(110) 180° domain wall in tetragonal PbTiO3, out-of-plane-polarized, biaxial in-plane strain ε∥ = +1%
functional: HSE06 on r2SCAN+rVV10 geometries
remark: not checked against measurements; may not be converged with the cell's length
barrier for the whole wall to move one step: 64.6 mJ/m²